## ordered Zr0.5Ti0.5SnTe4 (space group #12)
r2SCAN+D3(BJ) results
electronic density of states near the Fermi level (within about 0.4 eV): 0.437 states/eV per atom
energy relative to the composition-weighted average of Zr3TiTe8 and Sn3TiTe8 in their R-3m forms: 11.85 meV atom⁻¹